Formula	Symmetry	Theory	Energy of mixing from PdAu6 and PdCu6 in the P4/mmm structure [meV/atom]
PdCu4Au2	P-4m2, #115	SevenNet-l3i5 (machine-learned potential)	-27.61